Li2PtSb (F-43m) by r2SCAN => electronic DOS at the Fermi energy 0.30 per eV per atom
NbMnB (P-62m) by r2SCAN => electronic DOS at the Fermi energy 0.40 per eV per atom
ZnMnCrS4 (Imma) by r2SCAN => electronic DOS at the Fermi energy 0.27 per eV per atom
La2MnZnC (P4/mmm) by r2SCAN => electronic DOS at the Fermi energy 0.73 per eV per atom
In15SnO24 (C2) by r2SCAN => electronic DOS at the Fermi energy 0.032 per eV per atom
IrPdPt (C2/m) by r2SCAN => electronic DOS at the Fermi energy 1.19 per eV per atom
Mg3Al5 (P6_3/mmc) by r2SCAN => electronic DOS at the Fermi energy 0.29 per eV per atom
Y4AuSeS2 (P2/m) by r2SCAN => electronic DOS at the Fermi energy 0.56 per eV per atom